Calculated properties

AgB4O6F [C2] by r²SCAN => ΔE_hull 1 meV atom⁻¹, cohesion energy 6.14 eV per atom, theoretical density 3.19 g/cm³